| Crystal | Space group | System | Functional | Bond length N-Ga (the shortest at the defect) [Å] | Net spin moment [μB] |
|---|---|---|---|---|---|
| beta-Ga2O3 | C2/m | N on O's site next to a vacancy of O, charge -1, at a 4-fold site of O and a 3-fold site of O, C1 symmetry | r2SCAN meta-GGA | 1.857 | 0 |